Computed values

formula & system & method & remark & log10 of the probability of reaction per impinging gas molecule at 300 °C, provided the layer does not block it \\
\hline
O$_{2}$* splitting into 2 O* on Ru(10-15) precovered with 2.4 Me-amd per nm² & 1.69 nm² cell, Me-amd: N,N'-dimethylacetamidinate & harmonic transition-state theory on r2SCAN+rVV10//rev-vdW-DF2 & the same calculation in rev-vdW-DF2 missed its lab check on clean surfaces' barriers; any barrier to entering the layer is left out & 0.0 \\
reaction Ir(MeCp)(cod)* → Ir(MeCp)* + cod* on Ir(211) precovered with 7.7 CO per nm² & 1.82 nm² cell, cod: 1,5-cyclooctadiene & harmonic transition-state theory on RPBE//rev-vdW-DF2 & a lower path may have been missed; DFT didn't follow the whole path; may be too fast, as any rise to the separated fragments isn't counted & -51.2 \\
elementary step HCOOH(ad) → HCOO(ad) + H(ad) on acac-modified Mo(321) (ligand density 1.8 nm⁻²) & 1.67 nm² cell, acac: acetylacetonate & harmonic transition-state theory on rev-vdW-DF2 & this method missed its lab check on clean surfaces' barriers; the layer has a lower arrangement that the search missed; any barrier to entering the layer is left out & 0.0 \\
reaction Rh(C2H4)2(acac)* → Rh(C2H4)(acac)* + C2H4* on Rh(211) precovered with 7.9 NH per nm² & 1.78 nm² cell, acac: acetylacetonate & harmonic transition-state theory on RPBE//rev-vdW-DF2 & a lower path, on which other bonds change too, may exist; may be too fast, as any rise to the separated fragments isn't counted & -23.7 \\